{"compound": "a-SiO₂ slab with 4.1 surface OH per nm²", "system": "reaction O-H* + CoCp(CO)2 → O-Co(CO)2* + CpH (CoCp(CO)2 = dicarbonyl(cyclopentadienyl)cobalt) at a full inhibitor layer of acetic acid (bound by AcOH + OH* → C2H3O2* + H2O; 3.4 per nm²), 1.45 nm² supercell", "method": "optB88-vdW//r2SCAN+rVV10", "remark": "not checked against measurements; from a constrained structure, not a true saddle; one patch of a glass that a learned potential made; the slab has a lower form", "energy of the transition state with respect to the separated reactants [eV]": 1.90, "Ea from the adsorbed state [eV]": 2.72, "inhibitor-induced shift in transition-state energy (inhibited minus uninhibited surface, each at its best site) [eV]": 1.10}
{"compound": "amorphous HfO2 with 6.7 OH per nm²", "system": "reaction [C4H9S]* + ZnEt2 → Et* + [C4H9S]ZnEt (ZnEt2 = diethylzinc) at a full inhibitor layer of butanethiol (bound by BuSH + OH* → C4H9S* + H2O; 3.3 per nm²), less one molecule per cell,, 1.19 nm² cell", "method": "HSE06-D3(BJ)//r2SCAN+rVV10", "remark": "not checked against measurements; one patch of a glass that a learned potential made", "energy of the transition state with respect to the separated reactants [eV]": 0.17, "Ea from the adsorbed state [eV]": 0.95, "ΔE_rxn (separated reactants → adsorbed products) [eV]": 0.11, "E(separated products) − E(separated reactants) [eV]": 2.04}